formula	space group	functional	intensity reflection coefficient at 450 nm [%]	intensity reflection coefficient at 550 nm [%]	intensity reflection coefficient at 633 nm [%]	intensity reflection coefficient at 650 nm [%]
MgNi2IrB	P4/mmm, #123	DFT (r2SCAN)	52	57	59	61
Mg5Rh2	P63/mmc, #194	DFT (r2SCAN)	54	59	61	61